r2SCAN run on Cu2AuVSe4 in P-42c, (100) surface plane finished: surface formation energy = 0.42 J/m^2
r²SCAN+rVV10 run on HgAsP3 in P3m1 finished: magnetic moment = 0.00 Bohr magnetons per atom
r2SCAN run on LiAu2Tl in Cmcm finished: computed bandgap energy = 0.00 eV
r2SCAN run on Nb4As3N in P6_3/mmc, (11-20) surface plane finished: surface formation energy = 1.91 J/m^2
r2SCAN run on MgZr2N3 in I4/mmm finished: cell volume per atom = 11.6 A^3/atom
r2SCAN run on Tl2AgAuGe2Te6 in C2/c finished: G-modulus = 8 GPa, Young's modulus E = 20 GPa
PBEsol run on Pb2Se7O16 in P1 finished: E_form = -0.86 eV/atom
r²SCAN+rVV10 run on YScTe6 in Pmmn finished: photon-energy span of the hyperbolic band = 1.66 eV, chroma in the L*a*b* color space = 8, CIE L* = 74, red–green coordinate a* = 6, color coordinate b* = 5, minimum plasma energy over polarizations = 0.52 eV